1. VMnAl2 [No. 123]: hybrid DFT (HSE06) (remark: doubtful) elastic constant C44 103.5 GPa, Poisson's ratio (Hill average) 0.225, longitudinal speed of sound in a polycrystal 6.777 km/s, transverse speed of sound in a polycrystal 4.038 km/s, elastic Debye temperature 546.2 K
2. MgAl2GeO6 [No. 146]: SevenNet-l3i5 (machine-learned potential) elastic constant C44 104.8 GPa, Poisson's ratio (Hill average) 0.255, longitudinal speed of sound in a polycrystal 8.916 km/s, transverse speed of sound in a polycrystal 5.111 km/s, elastic Debye temperature 802.8 K
3. CrPtAl [P63/mmc]: MACE-MPA-0 (machine-learned potential) (remark: not the ground state) elastic constant C44 41.57 GPa, Poisson's ratio (Hill average) 0.317, longitudinal speed of sound in a polycrystal 4.662 km/s, transverse speed of sound in a polycrystal 2.414 km/s, elastic Debye temperature 326.3 K
4. Ca3Ga [No. 123]: PET-OMat-S (machine-learned potential) elastic constant C44 17.95 GPa, Poisson's ratio (Hill average) 0.236, longitudinal speed of sound in a polycrystal 4.352 km/s, transverse speed of sound in a polycrystal 2.558 km/s, elastic Debye temperature 262.2 K
5. Ta8Ni [No. 139]: MACE-MPA-0 (machine-learned potential) elastic constant C44 64.74 GPa, Poisson's ratio (Hill average) 0.375, longitudinal speed of sound in a polycrystal 4.178 km/s, transverse speed of sound in a polycrystal 1.867 km/s, elastic Debye temperature 241.8 K
6. Ge3Si2C [No. 156]: SevenNet-0 (machine-learned potential) (remark: doubtful: it relaxed to a cell whose proportions differ from the given one's by over 8%) elastic constant C44 28.48 GPa, Poisson's ratio (Hill average) 0.365, Vickers hardness (empirical estimate) 3.962 GPa, longitudinal speed of sound in a polycrystal 5.225 km/s, transverse speed of sound in a polycrystal 2.407 km/s, elastic Debye temperature 311.1 K
7. Ba2Sr2SiGe [P-4m2]: DFT (PBEsol) elastic constant C44 8.91 GPa, Poisson's ratio (Hill average) 0.286, longitudinal speed of sound in a polycrystal 3.242 km/s, transverse speed of sound in a polycrystal 1.774 km/s, elastic Debye temperature 174.2 K
8. lutetium orthoniobate [No. 141]: SevenNet-l3i5+D3(BJ) (machine-learned potential) elastic constant C44 9.89 GPa, Poisson's ratio (Hill average) 0.401, longitudinal speed of sound in a polycrystal 5.143 km/s, transverse speed of sound in a polycrystal 2.087 km/s, elastic Debye temperature 291.6 K
9. Nb2CrN3 [No. 139]: PET-OMat-S (machine-learned potential) elastic constant C44 69.43 GPa, Poisson's ratio (Hill average) 0.320, longitudinal speed of sound in a polycrystal 7.507 km/s, transverse speed of sound in a polycrystal 3.860 km/s, elastic Debye temperature 588.5 K
10. Hg3Cd5S7Se [No. 156]: PET-MAD-S 1.6 (machine-learned potential) elastic constant C44 11.52 GPa, Poisson's ratio (Hill average) 0.387, longitudinal speed of sound in a polycrystal 3.589 km/s, transverse speed of sound in a polycrystal 1.541 km/s, elastic Debye temperature 174.9 K
11. TiMo3Co8 [P3m1]: PET-OMat-S (machine-learned potential) elastic constant C44 81.19 GPa, Poisson's ratio (Hill average) 0.277, longitudinal speed of sound in a polycrystal 5.882 km/s, transverse speed of sound in a polycrystal 3.264 km/s, elastic Debye temperature 472.0 K
12. SnPtNi6 [No. 123]: MACE-MPA-0 (machine-learned potential) elastic constant C44 109.3 GPa, Poisson's ratio (Hill average) 0.306, longitudinal speed of sound in a polycrystal 5.216 km/s, transverse speed of sound in a polycrystal 2.757 km/s, elastic Debye temperature 394.6 K
13. Rb2Pb2AsP [No. 160]: SevenNet-l3i5 (machine-learned potential) elastic constant C44 4.06 GPa, Poisson's ratio (Hill average) 0.339, longitudinal speed of sound in a polycrystal 2.368 km/s, transverse speed of sound in a polycrystal 1.170 km/s, elastic Debye temperature 117.6 K
14. Co3Rh5 [P4/mmm]: PET-OMat-S (machine-learned potential) elastic constant C44 162.0 GPa, Poisson's ratio (Hill average) 0.128, longitudinal speed of sound in a polycrystal 5.014 km/s, transverse speed of sound in a polycrystal 3.276 km/s, elastic Debye temperature 455.8 K
15. Al3Co4Ag [No. 156]: PET-OMat-S (machine-learned potential) elastic constant C44 45.60 GPa, Poisson's ratio (Hill average) 0.323, longitudinal speed of sound in a polycrystal 5.342 km/s, transverse speed of sound in a polycrystal 2.730 km/s, elastic Debye temperature 384.9 K
16. Fe2MnPdNi4 [No. 123]: DFT (PBEsol) elastic constant C44 132.1 GPa, Poisson's ratio (Hill average) 0.296, longitudinal speed of sound in a polycrystal 5.777 km/s, transverse speed of sound in a polycrystal 3.108 km/s, elastic Debye temperature 459.3 K